Calculated properties

vdW-DF2 predicts that SiH3(NMe2) adsorbed on Ir(111), with a quarter layer of O in fcc hollows (2×2) (coverage 0.98 per nm², reacted: split into SiC2H7N (on Ir and O), H (on Ir) and OH (with O from the surface, unbound), 2 Si-H bonds opened) (remark: not checked against measurements; other products may be lower) has a reactive chemisorption energy, gas-phase reference (negative = exothermic) of -2.73 eV.
rev-vdW-DF2//r²SCAN+rVV10 gives Ta(NMe2)5 adsorbed on bare Si(100), with buckled dimers (p(2×2)) (coverage 0.85 per nm², reacted: split into TaC6H18N3 (on Si) and 2 × C2H6N (on Si), 2 Ta-N bonds opened) (remark: the same calculation in r2SCAN+rVV10 missed its lab check; other products may be lower) a reactive chemisorption energy, gas-phase reference (negative = exothermic) of -3.34 eV.
rev-vdW-DF2//r²SCAN+rVV10 predicts that adsorbed SiH₂I₂ on a fluorinated wz-ZnO (10-10) surface carrying 11.9 F atoms per nm² (coverage 0.75 per nm², reacted: split into SiH2FI (with F from the surface, unbound) and I (on Zn), 1 I-Si bond opened) (remark: not checked against measurements; the surface is metastable, as it has a lower form; other products may be lower) has a reactive chemisorption energy, gas-phase reference (negative = exothermic) of -1.73 eV.
rev-vdW-DF2 predicts that clean NiSi(010) with adsorbed O₃, face indexed in Pnma with b the shortest axis (coverage 0.89 per nm², reacted: split into O (on Si) and 2 × O (on Ni and Si), 2 O-O bonds opened) (remark: not checked against measurements; the thin slab distorts; the surface is metastable, as it has a lower form; other products may be lower) has a reactive chemisorption energy, gas-phase reference (negative = exothermic) of -11.51 eV.
rev-vdW-DF2 gives Ni(PF₃)₄ on clean Cu(111) (coverage 1.14 per nm², reacted: split into NiP3F9 (on Cu) and PF3 (on Cu), 1 Ni-P bond opened) (remark: the same calculation in r2SCAN+rVV10 missed its lab check; other products may be lower) a reactive chemisorption energy, gas-phase reference (negative = exothermic) of -1.29 eV.
rev-vdW-DF2//r²SCAN+rVV10 predicts that MeCHO adsorbed on α-cristobalite SiO2(101) with 2.4 OSiMe3 and 2.4 OH per nm² (coverage 0.61 per nm², reacted: C3H7O (with CH3 from the surface, on Si)) (remark: not checked against measurements; one of several forms of this termination; other products may be lower) has a reactive chemisorption energy, gas-phase reference (negative = exothermic) of -1.79 eV.
r²SCAN+rVV10 gives SiH3(NMe2) adsorbed on bare Co(0001) (coverage 1.19 per nm², reacted: split into SiC2H8N (on Co) and H (on Co), 1 Si-H bond opened) (remark: this method missed its lab check; other products may be lower) a reactive chemisorption energy, gas-phase reference (negative = exothermic) of -2.78 eV.
RPBE-D3//r²SCAN+rVV10 gives MoOCl₄ on the bare (101) surface of anatase TiO₂ (coverage 0.86 per nm², reacted: split into MoOCl3 (on O and Ti) and Cl (on Ti), 1 Mo-Cl bond opened) (remark: not checked against measurements; other products may be lower) a reactive chemisorption energy, gas-phase reference (negative = exothermic) of -1.53 eV.
ωB97M-V//r²SCAN+rVV10 predicts that the SiH₂Cl₂/β-Si₃N₄(0001) adsorption system, bare surface (coverage 0.67 per nm², reacted: split into SiH2Cl (on N and Si) and Cl (on Si), 1 Si-Cl bond opened) (remark: not checked against measurements; the surface is metastable, as it has a lower form; other products may be lower) has a reactive chemisorption energy, gas-phase reference (negative = exothermic) of -4.13 eV.
r²SCAN+rVV10 predicts that NF₃ adsorbate on a clean TiN(100) substrate (coverage 0.86 per nm², reacted: split into N (on N and Ti) and 3 × F (on Ti), 3 F-N bonds opened) (remark: this method missed its lab check; other products may be lower) has a reactive chemisorption energy, gas-phase reference (negative = exothermic) of -10.68 eV.
r²SCAN+rVV10 predicts that SF₆ on clean Ru(0001) (coverage 0.99 per nm², reacted: split into SF3 (on Ru) and 3 × F (on Ru), 3 S-F bonds opened) (remark: this method missed its lab check; other products may be lower) has a reactive chemisorption energy, gas-phase reference (negative = exothermic) of -4.27 eV.
vdW-DF2 gives Me2AlCl on bare Rh(111) (coverage 1.01 per nm², reacted: split into AlCH3Cl (on Rh) and CH3 (on Rh), 1 Al-C bond opened) (remark: the same calculation in r2SCAN+rVV10 missed its lab check; counts from the monomer, though the vapour can be largely dimers; other products may be lower) a reactive chemisorption energy, gas-phase reference (negative = exothermic) of -1.14 eV.
RPBE-D3//r²SCAN+rVV10 predicts that hexafluorobutadiene adsorbed on bare monoclinic ZrO2(-111) (coverage 0.75 per nm², reacted: split into C4F4 (on O and Zr) and 2 × F (on Zr), 2 C-F bonds opened) (remark: not checked against measurements; other products may be lower) has a reactive chemisorption energy, gas-phase reference (negative = exothermic) of -2.83 eV.
ωB97M-V//r²SCAN+rVV10 gives SiCl₄ on fluorinated m-HfO₂(001) (7.6 bridging F/nm²) (coverage 0.95 per nm², reacted: split into SiCl3 (on Hf and O) and Cl (on Hf), 1 Si-Cl bond opened) (remark: not checked against measurements; one of several forms of this termination; the surface is metastable, as it has a lower form; other products may be lower) a reactive chemisorption energy, gas-phase reference (negative = exothermic) of -1.83 eV.
r²SCAN+rVV10 predicts that adsorbed Br₂ on unpassivated Ge(100) with a p(2×2) buckled-dimer reconstruction (coverage 0.78 per nm², reacted: split into 2 × Br (on Ge), 1 Br-Br bond opened) (remark: this method missed its lab check; other products may be lower) has a reactive chemisorption energy, gas-phase reference (negative = exothermic) of -4.05 eV.
vdW-DF2 predicts that C₂H₄ on clean Mo(110) (coverage 0.89 per nm², reacted: split into C2H2 (on Mo) and 2 × H (on Mo), 2 C-H bonds opened) (remark: the same calculation in r2SCAN+rVV10 missed its lab check; other products may be lower) has a reactive chemisorption energy, gas-phase reference (negative = exothermic) of -1.64 eV.